According to HSE06 on r²SCAN geometries, an H atom (neighbours Ga at 1.60 Å (which has 3 O), Zn at 1.87 Å (4 O), In at 2.44 Å (4 O); nearest O at 2.63 and 2.65 Å) at an O vacancy holding one H (charge 0; as H on metal; the missing O was bonded to 1 In, 1 Ga and 1 Zn; nearest metals Ga at 1.7 Å, Zn at 2.2 Å, In at 2.3 Å, Ga at 2.8 Å and Ga at 3.3 Å) in underdense amorphous InGaZnO4 of density 5.53 g/cm³ (remark: a learned potential made the glass; it may ionize in a larger cell; this form is never the stable one in HSE06) has a s contribution to the local spin moment in the PAW sphere of 0.005 electrons.